Q: What does r²SCAN+rVV10 give for C$_{16}$H$_{15}$BrN$_{2}$O (P-1, #2)?
A: The energy separation between the two highest valence bands is 0.02 eV.

Task: estimate the r²SCAN+rVV10 result for Sr$_{2}$TeCl$_{2}$ (P-3m1, #164).
Answer: energy separation between the two highest valence bands 0.00 eV

Q: What does r²SCAN+rVV10 give for Cs2HgBr3Cl (Immm)?
A: The energy separation between the two highest valence bands is 0.21 eV.

Task: estimate the r2SCAN result for URb$_{2}$F$_{8}$ (Imm2, #44).
Answer: energy separation between the two highest valence bands 0.00 eV

Q: What does r²SCAN+rVV10 give for PbKCsCl$_{6}$ (P312, #149)?
A: The energy separation between the two highest valence bands is 0.00 eV.

Task: estimate the r2SCAN result for RbH$_{3}$Te (Pnnm, #58).
Answer: energy separation between the two highest valence bands 0.00 eV

Q: What does r²SCAN+rVV10 give for C$_{18}$H$_{14}$N$_{2}$O (C2/c, #15)?
A: The energy separation between the two highest valence bands is 0.00 eV.

Task: estimate the r2SCAN result for ZnCdMg$_{30}$O$_{32}$ (P4/mmm, #123).
Answer: energy separation between the two highest valence bands 0.10 eV